We ran r²SCAN+rVV10 on a shorted capacitor of wurtzite AlN (0001) between Al(111) electrodes (12 cation planes thick, fcc Al strained to fit the film, abrupt single-domain model, at the interface that the polarization points toward) (remark: not checked against measurements; an electrode reconstructed) and found that its area density of Al···Al contacts spanning the film–electrode interface is 12.0 per nm², its minimum Al–Al contact distance across the film/electrode interface is 2.69 Å and its mean interfacial contact distance d(Al–Al) between film and electrode is 2.78 Å.